Computed values

When the gas-phase proton-transfer reaction Al(C<sub>2</sub>H<sub>5</sub>)<sub>3</sub> + HCl → Al(C<sub>2</sub>H<sub>5</sub>)<sub>2</sub>Cl + C<sub>2</sub>H<sub>6</sub> is calculated with PBE0-D3(BJ)//ωB97X-D3(BJ), the heat of reaction ΔH at 298 K is -183.0 kJ mol⁻¹.
We ran rev-vdW-DF2//PBE0-D3(BJ) on the gas-phase reaction Al(CH3)2Cp → Al(CH3) + cyclo[CH(CH3)CHCHCHCH] (remark: not checked against measurements) and found that its ΔH<sub>rxn</sub> at 298 K is 210.8 kJ mol⁻¹.
We ran r2SCAN+rVV10//PBE0-D3(BJ) on the gas-phase reaction Al(EtCp)(CH3)2 → Al(cyclo[C(CH2CH2)CHCHCHCH])(CH3) + CH4 (remark: not checked against measurements) and found that its ΔH<sub>rxn</sub> at 298 K is 61.4 kJ mol⁻¹.
We ran ωB97M-V//ωB97X-D3(BJ) on the gas-phase ligand exchange Ir(acac)(CO)2 + Zn(C2H5)2 → Ir(C2H5)(CO)2 + Zn(C2H5)(acac) (acac: acetylacetonate) (remark: not checked against measurements) and found that its heat of reaction ΔH at 298 K is 18.6 kJ mol⁻¹, its Gibbs free energy of reaction at 100 °C and 1 bar is 15.7 kJ mol⁻¹, its Gibbs free energy of reaction at 200 °C and 1 bar is 14.7 kJ mol⁻¹, its Gibbs free energy of reaction at 300 °C and 1 bar is 13.7 kJ mol⁻¹ and its Gibbs free energy of reaction at 400 °C and 1 bar is 12.7 kJ mol⁻¹.